crystal & space group & system & method & remark & result \\
\hline
MnCo3Ga2 & P-3m1 & neutral Co vacancy (next to 5 Ga and 3 Mn), 36-atom cell, from the pure elements & PET-OMat-S (machine-learned potential) & - & E$_{form}$ 0.80 eV \\
(11$\bar{2}$0) CoPtNi$_5$ surface & R3m & 3.8 Å film & EAM (force field) & - & E$_{surf}$ 2.27 J m-2 \\
ScMoO$_2$ & R$\bar{3}$m & - & PBEsol & - & V/N 12.4 Å3/atom \\
2H-BaNiO3 & P63/mmc & - & TM & - & formation enthalpy -1.88 eV per atom \\
CsAsH & C2/m & - & r2SCAN & - & unit cell dimension a 12.15 Å; length of lattice vector b 5.696 Å; cell length c 5.139 Å \\
ZrSe & I41md & - & PBEsol & - & V/N 19.4 Å3/atom \\
TiWCr2N2 & P4mm & - & PBEsol & - & DOS near E$_F$ (about ±0.4 eV) 0.428 states/eV per atom \\
Sr2P & Fd-3m & (110) surface, 11.0 Å film & MS-B86bl & - & electron work function 2.53 eV \\
Fe$_{11}$Si$_5$ & Pm$\bar{3}$m & lithium dopant on a silicon site (site 2 of 3), 1 in 10 & HSE12 & - & DOS near E$_F$ (about ±0.4 eV) 0.262 states/eV per atom; spin polarisation near the Fermi level -18.32 %; total magnetic moment per cell 58.25 μB; highest spin magnetic moment among all atomic sites 3.140 μB \\
WSSe & Pnma & neutral tungsten-site vacancy, 24-atom cell, from the pure elements & N12 & doubtful: it includes the strain energy of another functional's geometry & E$_{form}$ 5.51 eV \\
Ti$_2$NbMo$_3$ & Amm2 & - & PBEsol & without LO-TO splitting & highest optical phonon frequency at Γ 281 1/cm \\
NiAu$_4$Cu$_3$Sn$_4$ & Pmmm & neutral tin self-interstitial, 24-atom cell, from the pure elements & PBEsol & doubtful: a label or description may not fit the structure that was computed & E$_{form}$ 2.12 eV \\
BaCoP$_2$O$_7$ & P$\bar{1}$ & nitrogen dopant on an oxygen site (site 2 of 7), 7.14% N & N12 & doubtful: the moment doesn't fit the electron count, so bands are partly filled on this k-mesh & total magnetic moment per cell 5.5 μB; highest spin magnetic moment among all atomic sites 2.588 μB \\
Fe3Pt2Pd & P2/m & - & PET-OMat-S (machine-learned potential) & without LO-TO splitting & highest optical phonon frequency at Γ 278 1/cm \\
BaCuAs & P213 & (001) surface, 9.9 Å film & AM05 & - & valence band maximum below the vacuum level 2.55 eV \\
V$_2$CS & R$\bar{3}$m & neutral carbon-site vacancy, 28-atom cell & r2SCAN & - & mean radial shift ⟨Δr⟩ of the defect's first neighbours (negative if inward) -0.112 Å; largest displacement magnitude among host-lattice atoms 0.134 Å \\
BaLaRu$_2$Ge$_2$ & P4mm & platinum dopant on a ruthenium site, 1 in 8 & PBEsol & - & energy of substitution -0.83 eV \\
MnRu$_4$Ir & Pm & - & PBEsol+DMFT & - & largest long-lived d-shell local moment in the paramagnetic state 1.663 μB; largest equal-time local magnetic moment of any d shell 2.606 μB; quasiparticle mass renormalization 1.996 \\
ScBiGa$_4$Al$_2$N$_8$ & Pm & - & r2SCAN & - & CBM effective mass 0.65 m0 \\
(110) Hf$_5$Mn$_4$Ga surface & P4/mmm & 6.7 Å film & HSE06 & - & electron work function 4.32 eV \\
CaScPt$_2$Al & I$\bar{4}$m2 & neutral antisite aluminum on the scandium sublattice, 25-atom cell, from the pure elements & r2SCAN & - & E$_{form}$ 0.14 eV \\
CaZnGe & P63/mmc & Al substituting for Zn, 1 in 8 & HSE06 & - & DOS near E$_F$ (about ±0.4 eV) 0.253 states/eV per atom \\
CsNiC$_3$N$_3$S$_3$ & P2$_1$/c & neutral carbon-site vacancy (site 3 of 3), 44-atom cell & HSE06 & - & mean radial shift ⟨Δr⟩ of the defect's first neighbours (negative if inward) 0.002 Å; largest displacement magnitude among host-lattice atoms 1.283 Å \\
TaW3Mo & Fmm2 & - & optB86b-vdW & - & DOS near E$_F$ (about ±0.4 eV) 0.482 states/eV per atom \\
ordered In$_{0.875}$Ga$_{0.125}$Se$_{0.625}$S$_{0.375}$ & - & germanium dopant on an indium site (site 1 of 7) in a sheet, 1 in 14 & HSE06 & - & energy of substitution 1.87 eV \\
(10$\bar{1}$1) MnPt$_2$Sn$_4$ surface & R$\bar{3}$m & 11.1 Å film & PBEsol & - & E$_{surf}$ 0.93 J m-2 \\
InGa$_3$Al$_2$P$_6$ & C2 & - & WC & doubtful: it includes the strain energy of another functional's geometry & formation enthalpy -0.42 eV per atom \\
TiPt2Al4 & R-3m & (10-11) surface, 10.9 Å film & PBEsol & - & electron work function 4.56 eV \\
(100) V$_3$C surface & Pmmn & 6.2 Å film & LDA & - & DOS near E$_F$ (about ±0.2 eV) 1.165 states/eV per atom; spin polarisation near the Fermi level -23.26 %; highest spin magnetic moment among all atomic sites 1.143 μB \\
(001) RbZnI$_3$ surface & C2/m & 5.8 Å film & PBEsol & - & CBM depth below vacuum 2.34 eV \\
Sb4SSeTe4 & R3m & neutral Se interstitial, 40-atom cell, from the pure elements & HSE06+D3(BJ) & doubtful: it includes the strain energy of another functional's geometry & E$_{form}$ 1.80 eV \\
(101) Hf$_4$IrAs surface & P4/mcc & 4.2 Å film & LDA & - & DOS near E$_F$ (about ±0.2 eV) 1.044 states/eV per atom \\